A surface Ga atom (bonded to 3 N, and to Cl of the adsorbate; 0.1 Å below the adsorbate-free surface's top heavy atom) beside intact adsorbed SiMe3Cl on bare GaN(10-10) (coverage 1.01 per nm²) was studied in r2SCAN on r2SCAN+rVV10 geometries (remark: at best metastable, as a reacted form is lower), where its Ga Bader charge (ground state) equals 1.57 e and its q_Bader(Ga) with the core hole (hole charge included) equals 1.86 e. Within r2SCAN on r2SCAN+rVV10 geometries, a surface Ga atom (bonded to 3 O, and to F of the adsorbate; 0.1 Å below the adsorbate-free surface's top heavy atom; one of 3 alike) beside intact adsorbed MoF6 on adsorbate-free β-Ga2O3(010) (coverage 0.73 × 10¹⁴ cm⁻²) (remark: the surface is metastable, as it has a lower form; partly dissociated, with a bond stretched by over 18%; at best metastable, as a reacted form is lower; a bond of the surface opens) is found to have a Ga Bader charge (ground state) of 1.91 e, a q_Bader(Ga) with the core hole (hole charge included) of 2.32 e and a highest minus lowest initial-state Ga 2p3/2 core-level shift (CLS) among like atoms of 0.40 eV.